Computed values

Task: estimate the HISS + transition-state theory with r²SCAN prefactors result for O-vacancy defect in a-In-Ga-Zn-O of metal composition In:Ga:Zn = 4:2:3 (atomic) (168-atom sample no. 1) (remark: a learned potential made the glass; not checked against measurements).
Answer: log₁₀(D₀ / cm² s⁻¹) for charge state +2, 100–400 °C 0.0

Q: What does HSE06 (relaxed in HSE06) + transition-state theory with r²SCAN prefactors give for vacant O site in amorphous In–Ga oxide (In:Ga = 3:1) (180-atom sample no. 6) (remark: a learned potential made the glass; not checked against measurements; corrected for the glass's own relaxation)?
A: The log₁₀(D₀ / cm² s⁻¹) for charge state +2, 100–400 °C is -0.9.

Task: estimate the r²SCAN + transition-state theory result for an O vacancy in amorphous In-Zn oxide (In:Zn = 1:5) (150-atom sample no. 4) (remark: a learned potential made the glass; not checked against measurements).
Answer: log₁₀(D₀ / cm² s⁻¹) for charge state +2, 100–400 °C -1.4

Task: estimate the r²SCAN + transition-state theory result for vacant O site in amorphous In–Zn oxide (In:Zn = 5:1) (174-atom sample no. 7) (remark: a learned potential made the glass; not checked against measurements; corrected for the glass's own relaxation).
Answer: log₁₀(D₀ / cm² s⁻¹) for charge state +2, 100–400 °C -1.1

Q: What does HISS + transition-state theory with r²SCAN prefactors give for H interstitial in amorphous In-Ga-Zn-O (In:Ga:Zn = 2:2:1) (168-atom sample no. 2) (remark: a learned potential made the glass; the activation energy is too high, to judge by measurements)?
A: The log₁₀(D₀ / cm² s⁻¹) for charge state +1, 100–400 °C is -0.3.

Q: What does HSE06 + transition-state theory with r²SCAN prefactors give for interstitial H in amorphous In-Ga-Zn oxide (In:Ga:Zn = 2:1:3) (162-atom sample no. 3) (remark: a learned potential made the glass; the activation energy is too high, to judge by measurements)?
A: The log₁₀(D₀ / cm² s⁻¹) for charge state +1, 100–400 °C is -1.0.

Task: estimate the DD-PBE0 + transition-state theory with r²SCAN prefactors result for interstitial hydrogen in low-density amorphous InGaZnO4 (5.24 g/cm³) (168-atom sample no. 6) (remark: a learned potential made the glass; the activation energy is too high, to judge by measurements).
Answer: log₁₀(D₀ / cm² s⁻¹) for charge state +1, 100–400 °C -1.3